DFT results

When the Zr-Ru-Ga compound ZrRu3Ga2 (space group P4/mmm) is calculated with DFT-r2SCAN, the Zr 4d orbital occupancy per atom is 2.9, the occupied Zr 4d band center relative to the Fermi level is -2.65 eV, the Ru 4d orbital occupancy per atom is 7.4, the occupied Ru 4d band center relative to the Fermi level is -2.10 eV, the Ga 4s orbital occupancy per atom is 1.0 and the occupied Ga 4s band center relative to the Fermi level is -7.25 eV.
We ran r2SCAN+rVV10 on CsRbPbS2 (space group C2/m) and found that its cell volume per atom is 41 Å³ per atom.